Computed values

crystal	space group	system	theory	remark	result
TmYAg₂Se₄	Cmm2, no. 35	-	r2SCAN	4f levels left out	calculated energy gap 1.37 eV
In₂PaTaO₈	Cmmm, no. 65	-	r2SCAN	-	number of 5s electrons per indium atom in filled states 0.5; DOS-weighted average of E − E_VBM over occupied In 5s states -5.01 eV; number of 5p electrons per indium atom in filled states 0.7; DOS-weighted average of E − E_VBM over occupied In 5p states -3.33 eV; number of 6d electrons per protactinium atom in filled states 1.5; DOS-weighted average of E − E_VBM over occupied Pa 6d states -3.38 eV
BaLaMnNbO₆	P1, no. 1	-	r²SCAN+U	-	effective electron mass at 14° to the [101] direction 1.8 m0; effective electron mass at 12° to the [111̄] direction 3.6 m0; effective electron mass at 18° to the b* axis 8.3 m0
Ca₅AgAu₄	P4/mmm, no. 123	-	r2SCAN	-	resistivity–mean free path product along the worst axis 10.1 ×10⁻¹⁶ Ω m²
Y₂CoNi₃Si₄	P4̄m2, no. 115	-	r2SCAN	-	formation energy per atom -0.84 eV atom⁻¹
KGaSi₃O₈ feldspar	P1̄, no. 2	-	r²SCAN shifted to the HSE06 gap	-	lowest photon energy with direct absorption coefficient α_dir ≥ 1 μm⁻¹ 7.02 eV; calculated absorption onset energy minus bandgap 0.51 eV; lowest photon energy with direct absorption coefficient α_dir ≥ 10 μm⁻¹ 8.17 eV; 589 nm absorption coefficient due to k-conserving transitions 0.00 per μm; ideal solar cell efficiency η (thickness L = 0.5 μm, direct absorption) 0.0 %
YCuSnSe₃	P2₁/m, no. 11	-	r2SCAN	-	average QTAIM atomic volume of Y 15.1 Å3; average QTAIM atomic volume of Cu 13.5 Å3; average QTAIM atomic volume of Sn 23.6 Å3; average QTAIM atomic volume of Se 31.8 Å3
Tl₃Er₂ScTe₆	C2/m, no. 12	-	r²SCAN+rVV10 shifted to the HSE06 gap	-	b-axis refractive index at 589 nm 3.58; refractive index at 589 nm for light polarized at 4° to a 3.58; principal refractive index at 589 nm (axis nearly normal to the ab plane) 3.63
ReO₂Cl₃	Pnnm, no. 58	-	HSE06	-	calculated energy gap 3.11 eV
Cs₂Rb₃KCl₆	C2/m, no. 12	-	r²SCAN+rVV10	-	energy above the hull (EAH) 28 meV atom⁻¹; crystal binding energy relative to isolated atoms 3.34 eV atom⁻¹; density ρ 2.94 g/cm3
Hf₂RuAu₆	C2/m, no. 12	-	HSE06	-	calculated energy gap 0.00 eV
La₆Sn₂AsSe₃	C2/m, no. 12	-	r²SCAN+rVV10	-	ε″ (interband, 0.5 eV) 6.0; ε″ (interband, 0.75 eV) 8.8; ε″ (interband, 1 eV) 12; ε″ (interband, 1.25 eV) 12; ε″ (interband, 1.5 eV) 9.9; ε″ (interband, 2 eV) 7.3
Ta2W4Mo	R-3m	-	r2SCAN	-	shear elastic modulus 124 GPa; elastic modulus (E) 324 GPa; Poisson's ratio σ 0.31; density ρ 17.3 g/cm3; bulk modulus (K) 279 GPa; elastic anisotropy (universal index) 0.17
CsCaI₂Br	P4/mmm, no. 123	-	r²SCAN+rVV10	-	m_h (∥ ab) 0.82 m0; hole eff. mass (c direction) 40 m0
FeSbSe	P2₁/c, no. 14	121Sb Mössbauer spectrum	r2SCAN	-	Sb IS vs. InSb -0.77 mm/s; electric quadrupole interaction parameter eQV_zz for antimony -14.97 mm/s; electric field gradient V_zz at Sb 34.1 ×10²¹ V/m²; (V_xx − V_yy)/V_zz at the Sb site 0.28
Sc₃CuAu₂Zn₃	P6̄2m, no. 189	-	r2SCAN	-	bare Drude plasma energy 4.68 eV; lowest bare plasma energy over all polarisations 3.90 eV; lowest plasmon energy 12.36 eV; −Re(ε)/Im(ε) at a wavelength of 633 nm 0.35; total solar absorptance of an opaque surface 37 %; luminous transmittance of a 10 nm thick film 26 %